DFT results

crystal	symmetry	case	theory	result
O8 P1 V1 Y2	I4̄m2	Sb_P defect, 1 in 4	r2SCAN meta-GGA	a 7.064 Å; lattice parameter c 6.244 Å; average of the 4 shortest interatomic distances from the doping site 1.861 Å; volume change per atom 2.455 %
Ba2Zn4Ga3Ge	C222	Al substituting for Ga (5-fold site), 1 in 9	r²SCAN+rVV10	DOS within ~0.4 eV of EF 0.416 states/eV per atom
Pt3Pd3GeSi2	P3	neutral O interstitial, 27-atom cell, from the pure elements	r2SCAN meta-GGA	ΔEf 0.20 eV
Be1 S2 Zn1	Pna2₁	-	r2SCAN meta-GGA	formation energy from the elements -1.11 eV per atom
GdMnSb2O8	P2	-	HLE17	largest local spin magnetic moment μ_spin 6.659 Bohr magnetons
Ba2Cu3Se2O2	I4/mmm	(100) surface, 6.0 Å film	MACE-MPA-0 (machine-learned potential)	surface energy 0.54 J/m²
F6 Pd1 Rb1(112̄0)	R3̄m	3.9 Å film	DFT (PBEsol)	DOS within ~0.2 eV of EF 1.782 states/eV per atom
B3 Ca4 Li1 N6	Im3̄m	neutral Hᵢ defect, 28-atom cell	DFT (PBEsol)	net spin magnetization integrated over the cell 0.983 Bohr magnetons; largest local spin magnetic moment μ_spin 0.130 Bohr magnetons